Simulation summary

We ran r²SCAN+rVV10 on W(CO)6 adsorbed on a free monolayer of WSe2 (coverage 0.66 per nm², intact) and found that its minimum nonbonded O(ads)···Se(surf) distance is 3.44 angstrom.